Computed values

compound, space group, method, remark, top zone-centre optical mode [1/cm]
Al4Se3S, P3m1, PET-OMAD-S+D3(BJ) (machine-learned potential), without LO-TO splitting, 465
In3PAsSb, Imm2, PET-MAD-S 1.6 (machine-learned potential), without LO-TO splitting, 287
PdNiSi4, R-3m, PET-OMat-S (machine-learned potential), doubtful: it relaxed to a cell whose proportions differ from the given one's by over 8%; without LO-TO splitting, 336
Sr2PVO6, P4/mmm, MACE-MPA-0 (machine-learned potential), without LO-TO splitting, 954